TASK gives orthorhombic Ni3Sb (cell chosen so that a < b) (remark: not checked against measurements) a specific Sharvin conductance, (111) plane of 0.901 ×10¹⁵ S/m² and an orientation-averaged ballistic conductance per unit area of 0.875 ×10¹⁵ S/m².

LAK gives D022 niobium trialuminide (r2SCAN-optimized geometry) a specific Sharvin conductance, (001) plane of 0.105 ×10¹⁵ S/m², a specific Sharvin conductance, (100) plane of 0.0829 ×10¹⁵ S/m², a specific Sharvin conductance, (110) plane of 0.0807 ×10¹⁵ S/m², a specific Sharvin conductance, (101) plane of 0.0912 ×10¹⁵ S/m² and a specific Sharvin conductance, (111) plane of 0.0867 ×10¹⁵ S/m².

LAK predicts that LaPt (space group Cmcm, No. 63) (geometry optimized at the r²SCAN level, axis convention a < c < b) has a specific Sharvin conductance, (111) plane of 0.730 ×10¹⁵ S/m².

LAK predicts that LiNi2Sn (space group Fm-3m) (r2SCAN structure) (remark: the lattice has imaginary phonons at 295 K in one or more functionals) has a specific Sharvin conductance, (001) plane of 0.987 ×10¹⁵ S/m², a specific Sharvin conductance, (110) plane of 1.01 ×10¹⁵ S/m² and a specific Sharvin conductance, (111) plane of 1.05 ×10¹⁵ S/m².

DFT (PBEsol) predicts that Zr5Sn3N (space group P63/mcm, No. 193) (r2SCAN-optimized geometry) has a specific Sharvin conductance, (0001) plane of 0.359 ×10¹⁵ S/m², a specific Sharvin conductance, (10-10) plane of 0.247 ×10¹⁵ S/m², a specific Sharvin conductance, (11-20) plane of 0.251 ×10¹⁵ S/m² and a specific Sharvin conductance, (10-11) plane of 0.335 ×10¹⁵ S/m².

LAK predicts that TiRe (space group Pm-3m) (remark: not checked against measurements) has a specific Sharvin conductance, (001) plane of 1.24 ×10¹⁵ S/m², a specific Sharvin conductance, (110) plane of 1.20 ×10¹⁵ S/m², a specific Sharvin conductance, (111) plane of 1.20 ×10¹⁵ S/m² and an orientation-averaged ballistic conductance per unit area of 1.21 ×10¹⁵ S/m².

hybrid DFT (HSE06) predicts that CrB-type calcium monosilicide (remark: not checked against measurements) has a specific Sharvin conductance, (001) plane of 0.278 ×10¹⁵ S/m², a specific Sharvin conductance, (100) plane of 0.222 ×10¹⁵ S/m², a specific Sharvin conductance, (010) plane of 0.155 ×10¹⁵ S/m², a specific Sharvin conductance, (110) plane of 0.221 ×10¹⁵ S/m², a specific Sharvin conductance, (101) plane of 0.262 ×10¹⁵ S/m² and a specific Sharvin conductance, (011) plane of 0.267 ×10¹⁵ S/m².

DFT (PBEsol) gives BaCu8As4 (space group I4/m, No. 87) (r2SCAN-optimized geometry) a specific Sharvin conductance, (001) plane of 0.473 ×10¹⁵ S/m², a specific Sharvin conductance, (100) plane of 0.251 ×10¹⁵ S/m², a specific Sharvin conductance, (110) plane of 0.256 ×10¹⁵ S/m², a specific Sharvin conductance, (101) plane of 0.458 ×10¹⁵ S/m² and a specific Sharvin conductance, (111) plane of 0.442 ×10¹⁵ S/m².

hybrid DFT (HSE06) predicts that Heusler ScPd2In (space group Fm-3m, No. 225) (r2SCAN-optimized geometry) (remark: the lattice has imaginary phonons at 295 K in one or more functionals) has a specific Sharvin conductance, (001) plane of 0.706 ×10¹⁵ S/m², a specific Sharvin conductance, (110) plane of 0.760 ×10¹⁵ S/m² and a specific Sharvin conductance, (111) plane of 0.807 ×10¹⁵ S/m².

DFT (r2SCAN) predicts that MgPt5P (space group P4/mmm, No. 123) (r2SCAN-optimized geometry) has a specific Sharvin conductance, (001) plane of 0.475 ×10¹⁵ S/m², a specific Sharvin conductance, (100) plane of 0.480 ×10¹⁵ S/m², a specific Sharvin conductance, (110) plane of 0.487 ×10¹⁵ S/m², a specific Sharvin conductance, (101) plane of 0.492 ×10¹⁵ S/m² and a specific Sharvin conductance, (111) plane of 0.496 ×10¹⁵ S/m².

DFT (r2SCAN) predicts that hcp Hf (space group P63/mmc) (r2SCAN structure) has a specific Sharvin conductance, (0001) plane of 0.575 ×10¹⁵ S/m², a specific Sharvin conductance, (10-10) plane of 0.509 ×10¹⁵ S/m², a specific Sharvin conductance, (11-20) plane of 0.518 ×10¹⁵ S/m² and a specific Sharvin conductance, (10-11) plane of 0.522 ×10¹⁵ S/m².

LAK predicts that Ca2MgPd2 (space group Immm, No. 71) (r²SCAN geometry, a < b < c setting) has a specific Sharvin conductance, (111) plane of 0.555 ×10¹⁵ S/m².

hybrid DFT (HSE06) gives YAg2 (space group I4/mmm, No. 139) (r2SCAN-optimized geometry) a specific Sharvin conductance, (001) plane of 0.411 ×10¹⁵ S/m², a specific Sharvin conductance, (100) plane of 0.433 ×10¹⁵ S/m², a specific Sharvin conductance, (110) plane of 0.461 ×10¹⁵ S/m², a specific Sharvin conductance, (101) plane of 0.440 ×10¹⁵ S/m² and a specific Sharvin conductance, (111) plane of 0.458 ×10¹⁵ S/m².

DFT (PBEsol) predicts that Pt2Te3 (space group R-3m, No. 166) (r2SCAN-optimized geometry) (remark: without dispersion, so weakly bound layers or chains may lie too far apart) has a specific Sharvin conductance, (0001) plane of 0.179 ×10¹⁵ S/m², a specific Sharvin conductance, (10-10) plane of 0.312 ×10¹⁵ S/m², a specific Sharvin conductance, (11-20) plane of 0.309 ×10¹⁵ S/m² and a specific Sharvin conductance, (10-11) plane of 0.313 ×10¹⁵ S/m².

DFT (r2SCAN) predicts that LaMg2Pd (space group Cmcm, No. 63) (geometry optimized at the r²SCAN level, axis convention a < c < b) has a specific Sharvin conductance, (111) plane of 0.413 ×10¹⁵ S/m².

DFT (r2SCAN) gives LaCuSi (space group P63/mmc, No. 194) (r2SCAN-optimized geometry) a specific Sharvin conductance, (0001) plane of 0.116 ×10¹⁵ S/m², a specific Sharvin conductance, (10-10) plane of 0.216 ×10¹⁵ S/m², a specific Sharvin conductance, (11-20) plane of 0.217 ×10¹⁵ S/m² and a specific Sharvin conductance, (10-11) plane of 0.208 ×10¹⁵ S/m².